Calculated properties

When Ti₃SiN₂ (space group P6₃/mmc) is calculated with the RPA on the volume (on r2SCAN's orbitals), the V0 (RPA) is 11.35 Å3/atom.
We ran r2SCAN on Heusler Co₂VAl and found that its V/N is 11.7 Å3/atom.